Calculated properties

| crystal | system | functional | remark | reaction enthalpy at 298 K [eV] |
|---|---|---|---|---|
| reaction Pt(CH3)2(cod)(g) + CH3CH2OH(g) → Pt(s) + cod(g) + CH3CHO(g) + 2 CH4(g) | cod: 1,5-cyclooctadiene | CCSD(T) with measured sublimation enthalpies | - | -1.12 |
| reaction 1/2 [Cu(Me-amd)]2(g) + 2 [AlH(CH3)2]2(g) → CuAl(s) + Al(Me-amd)(CH3)2(g) + 2 Al(CH3)3(g) + 2 H2(g) | Me-amd: N,N'-dimethylacetamidinate | CCSD(T) with measured sublimation enthalpies and rev-vdW-DF2's formation energy of the solid | - | -0.81 |
| the reaction 5 Ti(CH3)Cl3(g) + 3 SiCl4(g) + 16 H2(g) → Ti5Si3(s) + 5 CH4(g) + 27 HCl(g) | - | ωB97M(2) with measured sublimation enthalpies and rev-vdW-DF2's formation energy of the solid | the same calculation in ωB97M-V missed its lab check | 14.58 |
| the reaction MoCl5(g) + 5/2 CH3OH(g) → Mo(s) + 5/2 HCHO(g) + 5 HCl(g) | - | ωB97M-V with measured sublimation enthalpies | this method missed its lab check | 1.39 |
| the reaction Ti(CH3CH(CH3)O)4(g) + 3 Al(CH3)3(g) → Al3Ti(s) + 4 CH3CHCH2(g) + 5/3 CH3CCH(g) + 4 CO(g) + 73/6 H2(g) | - | ωB97M-V with measured sublimation enthalpies and rev-vdW-DF2's formation energy of the solid | this method missed its lab check | 15.65 |
| reaction TiI4(g) + 3/2 Si3H8(g) → TiSi2(s) + SiI4(g) + 3 H2(g) + 3/2 SiH4(g) | - | ωB97M-V with measured sublimation enthalpies and rev-vdW-DF2's formation energy of the solid | this method missed its lab check | -1.90 |
| the reaction MoO2Cl2(g) + Si2Cl6(g) + 6 H2(g) → MoSi2(s) + 8 HCl(g) + 2 H2O(g) | - | CCSD(T) with measured sublimation enthalpies and rev-vdW-DF2's formation energy of the solid | - | 1.92 |
| reaction Ni(CH2CHCH2)Cp(g) + 3/2 (CH3)3CNH2(g) → Ni(s) + 25/6 CH3CHCH2(g) + 3/2 HCN(g) | - | ωB97M(2) with measured sublimation enthalpies | the same calculation in ωB97M-V missed its lab check | 3.76 |